DFT results

| crystal | space group | functional | donor level depth EC − ED (hydrogenic model) [meV] | aB* of a hydrogen-like donor [Å] | static relative permittivity εr screening a point charge |
|---|---|---|---|---|---|
| MgCd2ZnTe4 | I-4, No. 82 | r²SCAN+rVV10 | 20.4 | 37.0 | 9.5 |
| Ag2TeS3 | Cc | r²SCAN+rVV10 | 46.0 | 11.1 | 13.9 |
| Ge2SiSe6 | C2/c, No. 15 | r²SCAN+rVV10 | 110.4 | 6.7 | 9.6 |
| Ga2SiTe | I-42d, No. 122 | r²SCAN+rVV10 | 27.9 | 17.5 | 14.5 |
| PbIn2O5 | Cmcm, No. 63 | r2SCAN meta-GGA | 21.8 | 28.4 | 11.6 |
| ordered Ga0.875Al0.125As | F-43m, No. 216 | r2SCAN meta-GGA | 5.0 | 109.2 | 13.1 |
| ScIn3O6 | Ia-3, No. 206 | r2SCAN meta-GGA | 29.3 | 19.4 | 12.6 |
| Sr2GaTaO6 | I4/m, No. 87 | r2SCAN meta-GGA | 78.5 | 3.61 | 26.4 |
| In2TeSe2 | I41md | r²SCAN+rVV10 | 37.5 | 22.1 | 8.7 |
| SiSe | Cmc21, No. 36 | r2SCAN meta-GGA | 104.1 | 7.5 | 9.4 |
| BaAu2SnS4 | C2221 | r²SCAN+rVV10 | 45.1 | 14.1 | 11.6 |
| Ba2CdSe3 | Pnma, No. 62 | r2SCAN meta-GGA | 26.8 | 20.6 | 13.0 |
| Cu2ZnSiSe2S2 | C2 | r2SCAN meta-GGA | 27.5 | 26.6 | 9.8 |
| CdZn4Se4S | Imm2 | r2SCAN meta-GGA | 21.1 | 35.9 | 9.5 |
| Ba4Sb2O9 | P63/m, No. 176 | r2SCAN meta-GGA | 42.4 | 11.5 | 15.0 |
| Zn4Se3S | P-43m | r2SCAN meta-GGA | 24.3 | 31.9 | 9.3 |
| Na3Sr3Bi2P | P-62m, No. 189 | r²SCAN+rVV10 | 8.0 | 59.5 | 15.1 |
| kesterite Ag2ZnGeS4 | I-4 | r2SCAN meta-GGA | 32.0 | 24.5 | 9.2 |
| Cu2MgSiS4 | Pmn21, No. 31 | r2SCAN meta-GGA | 62.3 | 14.4 | 8.0 |
| RuAsTe | P21/c, No. 14 | r²SCAN+rVV10 | 24.2 | 11.2 | 25.3 |
| Ba3Tm2O6 | I4/mmm | r2SCAN meta-GGA | 114.6 | 3.1 | 24.5 |
| NaInS2 | Pna21, No. 33 | r2SCAN meta-GGA | 105.6 | 10.0 | 7.0 |
| Li2HgSnSe4 | Pc | r²SCAN+rVV10 | 37.5 | 19.1 | 10.2 |
| chalcopyrite MgGeAs2 | - | r2SCAN meta-GGA | 10.3 | 57.9 | 12.1 |
| ordered ZnSe0.8S0.2 | I-4, No. 82 | r2SCAN meta-GGA | 23.2 | 33.4 | 9.3 |
| Hg2Cd2ZnTe5 | I-4m2 | r²SCAN+rVV10 | 3.0 | 163.2 | 14.7 |
| CdGeAsP | I212121, No. 24 | r2SCAN meta-GGA | 3.5 | 136.9 | 14.8 |
| Rb2ZnGeTe4 | I-42m, No. 121 | r²SCAN+rVV10 | 56.7 | 13.5 | 9.5 |
| In6TeO12 | R-3, No. 148 | r2SCAN meta-GGA | 16.2 | 30.2 | 14.7 |
| K2ZnSe2 | Ibam | r²SCAN+rVV10 | 76.2 | 12.9 | 7.6 |
| Rb2TeSe4 | C2/m | r²SCAN+rVV10 | 84.9 | 6.0 | 13.4 |
| Mg2ZnS3 | Cc, No. 9 | r2SCAN meta-GGA | 82.1 | 12.6 | 7.0 |